trigonal MnInGaAlO6 (P31m, trigonal), transition: Curie | r²SCAN | energy cost of spin disorder 69 meV per spin | fraction of the local moment magnitude retained in the spin-disordered state 102 % | pressure change on spin disordering 0.4 GPa